First-principles data

Experiment gives TiF4 (Pnma) a formation enthalpy of -1649.3 kJ/mol (298.15 K). With r2SCAN, we obtain for TiF4 (I4/mmm) a ΔE$_f$ of -3.59 eV atom⁻¹.

With r2SCAN+rVV10, we obtain for monoclinic TlSbO$_2$ (P2/c) a ΔE$_f$ of -1.21 eV atom⁻¹.

With r2SCAN, we obtain for rhombohedral ZrLaN$_2$ (R$\bar{3}$m) a ΔE$_f$ of -1.76 eV atom⁻¹.

Calculations on K2HfI6 (R-3) with rev-vdW-DF2 yield a ΔE$_f$ of -1.18 eV atom⁻¹.

With r2SCAN, we obtain for orthorhombic GaIrHo (Pnma) a ΔE$_f$ of -0.99 eV atom⁻¹.

With r2SCAN, we obtain for orthorhombic GaPdCl$_5$ (Pnna) a ΔE$_f$ of -0.99 eV atom⁻¹.

Calculations on orthorhombic ZrNF (Pnma) with r2SCAN+D4 yield a ΔE$_f$ of -2.85 eV atom⁻¹.

Measurements on Y2O3 (Ia-3) find a formation enthalpy of -1907 kJ/mol (298 K). Calculations on A-type Y2O3 (P-3m1) with r2SCAN yield a ΔE$_f$ of -3.82 eV atom⁻¹.

Experiment gives VNa3O4 (phase not stated) a formation enthalpy of -420.2 kcal/mol (298 K). Calculations on orthorhombic VNa$_3$O$_4$ (Pnma) with r2SCAN yield a ΔE$_f$ of -2.36 eV atom⁻¹.

Calculations on tetragonal MgLi$_2$GeO$_4$ (P4$_1$22) with r2SCAN yield a ΔE$_f$ of -2.33 eV atom⁻¹.

Calculations on cubic ZnOsLa$_2$ (Fm$\bar{3}$m) with r2SCAN+rVV10 yield a ΔE$_f$ of -0.10 eV atom⁻¹.

With r2SCAN+rVV10, we obtain for trigonal InSrSiH (P$\bar{3}$m1) a ΔE$_f$ of -0.42 eV atom⁻¹.

With r2SCAN, we obtain for orthorhombic Cu$_2$SiO$_3$ (Cmc2$_1$) a ΔE$_f$ of -1.63 eV atom⁻¹.

Calculations on tetragonal Ru$_2$NaKAs$_2$ (P4mm) with r2SCAN+rVV10 yield a ΔE$_f$ of -0.45 eV atom⁻¹.

Calculations on Cs2SeBr6 (Fm-3m) with r2SCAN+rVV10 yield a ΔE$_f$ of -1.11 eV atom⁻¹.

Calculations on RbAs4O6Br (P6/mmm) with vdW-DF3-opt2 yield a ΔE$_f$ of -1.42 eV atom⁻¹.

Calculations on La2RhSi (Amm2) with r2SCAN yield a ΔE$_f$ of -0.80 eV atom⁻¹.

Calculations on orthorhombic Be$_2$PI (Pna2$_1$) with r2SCAN yield a ΔE$_f$ of -0.34 eV atom⁻¹.

With r2SCAN, we obtain for monoclinic Mo$_2$Tb$_2$C$_3$ (C2/m) a ΔE$_f$ of -0.45 eV atom⁻¹.

Calculations on CaZrV2O8 (I-4m2) with r2SCAN yield a ΔE$_f$ of -3.06 eV atom⁻¹.

Experiment gives ZnP2O6 (phase not stated) a formation enthalpy of -497.9 kcal/mol, or -2.399 eV/atom (single crystal, 298.15 K). Calculations on alpha-ZnP$_2$O$_6$ with r2SCAN yield a ΔE$_f$ of -2.22 eV atom⁻¹.

With r2SCAN, we obtain for tetragonal AuLaSi (I4$_1$md) a ΔE$_f$ of -0.92 eV atom⁻¹.

Calculations on monoclinic RhPtF$_5$ (C2/c) with r2SCAN yield a ΔE$_f$ of -1.49 eV atom⁻¹.

With r2SCAN+rVV10, we obtain for monoclinic TiRb$_2$Cl$_4$F$_2$ (C2/m) a ΔE$_f$ of -2.64 eV atom⁻¹.

With r2SCAN+rVV10, we obtain for trigonal WLiSbO$_6$ (P312) a ΔE$_f$ of -2.04 eV atom⁻¹.

Calculations on orthorhombic ZnTlCl$_3$ (P2$_1$2$_1$2$_1$) with r2SCAN+rVV10 yield a ΔE$_f$ of -1.36 eV atom⁻¹.

Experiment gives Ag2SeO4 (Fddd) a formation enthalpy of -396 kJ/mol (298.15 K). Calculations on cubic Ag$_2$SeO$_4$ (Fd$\bar{3}$m) with PBEsol yield a ΔE$_f$ of -0.41 eV atom⁻¹.

With r2SCAN, we obtain for GdBC (P-6m2) a ΔE$_f$ of -0.30 eV atom⁻¹.

With LDA, we obtain for orthorhombic Ga$_2$IrNi$_2$ (Immm) a ΔE$_f$ of -0.37 eV atom⁻¹.

Calculations on trigonal Pb$_2$Ni$_3$As$_2$ (P$\bar{3}$m1) with r2SCAN yield a ΔE$_f$ of -0.15 eV atom⁻¹.

Calculations on tetragonal ZnPb$_2$F$_6$ (P4$_2$/ncm) with r2SCAN yield a ΔE$_f$ of -2.58 eV atom⁻¹.

With r2SCAN+rVV10, we obtain for cubic PbInPtLi (F$\bar{4}$3m) a ΔE$_f$ of -0.36 eV atom⁻¹.